First-principles data

hexagonal YMgAg (P-62m, No. 189)
functional: r2SCAN
Eliashberg coupling constant λ: 0.41
proportion of the total e-ph coupling strength λ carried by the three lowest-lying branches: 26 %
superconducting T_c: 0.26 K
anisotropic T_c: 0.27 K
critical temperature T_c estimated with McMillan's equation: 0.31 K
superconducting transition temperature from the Allen–Dynes formula: 0.31 K